formula  system  theory  remark  CBM depth below vacuum [eV]
ordered GaSe0.5S0.5  nanosheet, uniaxial strain ε_xx = +1%, x ∥ shortest lattice vector  PBE+D3(BJ)  doubtful  3.8
SrBrI  sheet  PBE+D3(BJ)  doubtful  2.6
GeSe  sheet  PW91  -  3.5
HfZrTiSe6  nanosheet, biaxial in-plane strain ε = +0.75%  LAK  -  5.2